First-principles data

Within r2SCAN+rVV10, a free-standing (001) film of 6 cation layers cut from polar orthorhombic (Pca21) Hf0.5Zr0.5O2 (polar axis c, Hf and Zr in alternate planes, 1×2 cell, with 2 × (OH⁻ added on the positive face and H⁺ added on the negative face), doped with 1 La for Hf and 1 interstitial H per 53 Å² cell, dopants in the middle layers) (remark: not checked against measurements; includes a lasting rearrangement of the host; sensitive to the arrangement of H; the k-mesh can miss a band edge) is found to have an ionisation energy of the positively polarised face of 6.84 eV, an ionisation potential at the negatively polarised face of 6.87 eV, a depth of the conduction band minimum below the vacuum level of the positive polar face of 2.82 eV, an electron affinity χ of the negatively poled surface of 2.86 eV and a calculated energy band gap (counting any surface states) of 4.02 eV.

Within r2SCAN+rVV10, an antipolar Pbca Hf0.5Zr0.5O2 (100) slab in vacuum (12 cation layers) (Miller indices referred to a 10.0 × 5.2 × 5.1 Å cell, alternating Hf and Zr planes, clean surface) (remark: the same calculation in HSE06 missed its lab check; the k-mesh can miss a band edge) is found to have an E_vac − E_VBM(bulk) averaged over both surfaces of 7.79 eV.

a freestanding HfO2 membrane with (010) faces and 6 cation layers, derived from the polar oIII polymorph (Pca2_1) (polar axis along c, 2 O replaced by NH on each surface per 26 Å² cell) was studied in one-shot HSE06 on r2SCAN+rVV10 orbitals and geometries (remark: this method missed its lab check; sensitive to the arrangement of H; the k-mesh can miss a band edge), where its E_vac − E_VBM(bulk) averaged over both surfaces equals 6.72 eV.

an isolated TiO2(112) slab of 6 cation layers cleaved from bulk anatase (I41/amd) (biaxial strain ε = -2%, bare surfaces) was studied in HSE06 on r2SCAN+rVV10 geometries (remark: this method missed its lab check; the k-mesh can miss a band edge), where its E_vac − E_VBM(bulk) averaged over both surfaces equals 8.91 eV.

an unsupported (110) nanosheet comprising 3 cationic layers of orthorhombic Pbcn-ZrO2 (indexing cell: 5.0 × 5.6 × 5.2 Å, adsorbates: none) was studied in r2SCAN+rVV10 (remark: not checked against measurements; the Pbcn crystal isn't quite a minimum; it may have no barrier to the lower form; only metastable; the k-mesh can miss a band edge), where its average ionization potential of the two surfaces equals 6.33 eV, its χ (mean of both faces) equals 2.12 eV and its calculated energy band gap (counting any surface states) equals 4.22 eV.

Within one-shot HSE06 on r2SCAN+rVV10 orbitals and geometries, a free-standing α-Al2O3(11-20) slab (corundum, R-3c) with 2 cation layers (indexing cell: 4.8 × 4.8 × 13.0 Å, adsorbates: none) (remark: not checked against measurements; it may have no barrier to the lower form; only metastable; the k-mesh can miss a band edge) is found to have an average ionization potential of the two surfaces of 7.83 eV, a χ (mean of both faces) of 3.18 eV and a calculated energy band gap (counting any surface states) of 4.65 eV.

a substrate-free film of 4 cation layers cut parallel to (110) from crystalline SnO2 of the α-PbO2 structure type (Pbcn) (indexing cell: 4.7 × 5.7 × 5.2 Å, adsorbates: none) was studied in r2SCAN+rVV10 (remark: the same calculation in HSE06 missed its lab check; the k-mesh can miss a band edge), where its E_vac − E_VBM(bulk) averaged over both surfaces equals 7.92 eV.

Within HSE06 on r2SCAN+rVV10 geometries, an unsupported w-GaN(10-10) film (P6_3mc, 2 cation layers) (no adsorbates) (remark: not checked against measurements; the film left that phase as it relaxed, and what it became depends on the search; the k-mesh can miss a band edge) is found to have an average ionization potential of the two surfaces of 6.41 eV, a χ (mean of both faces) of 3.02 eV and a calculated energy band gap (counting any surface states) of 3.39 eV.

Within one-shot HSE06 on r2SCAN+rVV10 orbitals and geometries, a free-standing (0001) film of 6 cation layers cut from wurtzite (P63mc) AlN (2×2 cell, with 3 × (F⁻ added on the positive face and H⁺ added on the negative face) per 33 Å² cell) (remark: not checked against measurements; sensitive to the arrangement of H; the k-mesh can miss a band edge) is found to have an ionisation energy of the positively polarised face of 9.92 eV, an ionisation potential at the negatively polarised face of 4.54 eV, a depth of the conduction band minimum below the vacuum level of the positive polar face of 6.19 eV, an electron affinity χ of the negatively poled surface of 0.81 eV and a calculated energy band gap (counting any surface states) of 3.73 eV.

Within r2SCAN+rVV10, a free-standing (100) film of 6 cation layers cut from polar orthorhombic (Pca21) HfO2 (polar axis c, 1×2 cell, bare, doped with 1 Al for Hf and 1 interstitial H per 51 Å² cell, dopants in the middle layers) (remark: not checked against measurements; the doped film is only metastable; the k-mesh can miss a band edge) is found to have a depth of the valence band maximum below the higher of the two surface vacuum levels of 7.67 eV, an ionization potential (IP) at the face with the lower vacuum level of 7.59 eV, an electron affinity Eea of the termination with the higher vacuum energy of 3.36 eV, a lower-vacuum-level-side electron affinity of 3.28 eV and a calculated energy band gap (counting any surface states) of 4.31 eV.

Within r2SCAN+rVV10, a free-standing (110) film of 8 cation layers cut from cubic (fluorite, Fm-3m) CeO2 (with 1 H2O taken up on each face per 42 Å² cell) (remark: the same calculation in HSE06 missed its lab check; sensitive to the arrangement of H; the k-mesh can miss a band edge) is found to have an ionization energy from the bulk VBM at the surface with the higher vacuum level of 6.40 eV and a bulk-based ionization potential (IP) of the surface with lower E_vac of 6.35 eV.